orthorhombic Ca3Zn4 in Immm, (010) face, 4.4 Å thin film by r²SCAN+rVV10 → calculated bandgap 0.00 eV
orthorhombic MoP2 in Cmc21, As incorporated on the P sublattice (5-fold site), As doping level: 12.5% by r2SCAN meta-GGA → unit-cell edge length a 3.181 angstrom, unit-cell parameter b 11.26 angstrom, unit cell dimension c 5.041 angstrom, mean shortest interatomic distance from the doping site 2.242 angstrom, volume change per atom 1.995 %
tetragonal Mg2NaP2Rb in P4mm, neutral missing Na atom, 24-site supercell, all Δμ = 0 relative to the elemental phases by MACE-MPA-0 (machine-learned potential) → energy of formation 0.87 eV
rhombohedral Al3Cu2Ni2 in R3m, (11-20) face, 5.4 Å thin film by r2SCAN meta-GGA → average nearest-neighbor distance ⟨dNN⟩ 2.393 angstrom, geometric slab thickness excluding atomic radii 4.412 angstrom, minimum interatomic distance 2.290 angstrom
tetragonal As4Ga5Sb in I-4m2, neutral missing Ga atom (site 3 of 3), 30-site supercell, all Δμ = 0 relative to the elemental phases by DFT (PBEsol) → energy of formation 2.10 eV
tetragonal Al3Ru2 in I4/mmm, As incorporated on the Al sublattice (next to 6 Al and 8 Ru), As doping level: 16.7% by HISS (remark: doubtful: the average over energy may be far from the value at the Fermi level itself, and can even change the other way) → density of states within about 0.4 eV of the Fermi energy 0.074 states/eV per atom
rhombohedral GeLa2MgO6 in R-3, Ir incorporated on the Mg sublattice, 1 out of 4 by r2SCAN meta-GGA → total spin magnetic moment of the cell 1 μB, maximum local spin moment 0.637 μB
tetragonal BPd6Y2 in P4/mmm, neutral missing Pd atom (13-fold site), 36 atoms/cell by DFT-LDA → density of states within about 0.4 eV of the Fermi energy 0.359 states/eV per atom
beta-As2Te3, sheet, N = 2 layers by DFT-LDA → hole effective mass (harmonic mean over directions) 0.161 m_e
orthorhombic AgCo2F8Ni in Cmmm, (010) face, 10.2 Å thin film by r²SCAN+rVV10 (remark: not the ground state) → specific surface energy 0.49 J/m²
rhombohedral Cl6NbRb in R-3, (11-20) face, 4.7 Å thin film by N12-SX → calculated Eg (direct) 3.743 eV
orthorhombic Al2Cu7Pd2Sn in Imm2 by BEEF-vdW → density of states within about 0.4 eV of the Fermi energy 0.326 states/eV per atom
cubic AlOY3 in Pm-3m, neutral missing O atom, 40 atoms/cell by r2SCAN meta-GGA → density of states within about 0.4 eV of the Fermi energy 0.608 states/eV per atom
monoclinic Pb3SeTe2 in C2/c by HSE06 hybrid DFT → calculated Eg (direct) 1.043 eV
TiCoNi2Al2, (010) film, about 12 Å thick (on the ordered crystal's own axes), with Ge for the outermost Al by DFT-LDA → density of states within about 0.2 eV of the Fermi energy 0.666 states/eV per atom
triclinic K5Pd4Rb3S4Se4 in P1 by HSE06 hybrid DFT (remark: doubtful: it includes the strain energy of another functional's geometry) → formation energy referenced to the Cm phases of Rb2PdSSe and K2PdSSe 3.583 meV atom⁻¹
trigonal CrF6MgRb in P312, K incorporated on the Rb sublattice, K doping level: 16.7% by PBEsol+DMFT → long-time d-shell moment in the paramagnet (maximum over sites) 2.929 μB, maximum instantaneous local moment of a d shell 3.012 μB
AuSi7C8 in P1, middle pair by AM05 (remark: doubtful: it includes the strain energy of another functional's geometry) → energy of the pair relative to the two isolated defects -0.535 eV
rhombohedral Cd5S3Te2 in R3m, Cl incorporated on the S sublattice (site 2 of 3), 1 out of 12 by SevenNet-0 (machine-learned potential) → ΔE_sub -0.52 eV
15R-CSi in R3m, S incorporated on the C sublattice (site 2 of 5), 1 out of 35 by TM → calculated max. energy gap near EF 1.917 eV, calculated E_LUMO − E_HOMO 0.000 eV [experiment: undoped CSi (15R, R3m): band gap 2.99 eV (indirect)]
monoclinic Ca3Ga9Pt2 in C2/m, neutral missing Ga atom (5-fold site), 28 atoms/cell by rev-vdW-DF2 → density of states within about 0.4 eV of the Fermi energy 0.352 states/eV per atom
monoclinic La2MgY in C2/m, (100) face, 10.5 Å thin film by HISS (remark: doubtful) → density of states within about 0.2 eV of the Fermi energy 1.000 states/eV per atom
CaZn3Ga in I4mm, Hg substituting for Ga, 1 in 5 by r²SCAN+D3(BJ)-ATM+SOC → density of states within about 0.4 eV of the Fermi energy 0.392 states/eV per atom
tetragonal Al8Cu3Ir2Ni3 in P4mm, Ag incorporated on the Cu sublattice (next to 8 Al, 1 Cu and 5 Ir), 1 out of 6 by r²SCAN+SOC → density of states within about 0.4 eV of the Fermi energy 0.332 states/eV per atom